Simulation summary

Formula	Space group	Method	Surface energy [J/m²]
MgZnSn₂Sb₄ (121) surface	I4̄, No. 82	r2SCAN+rVV10	0.62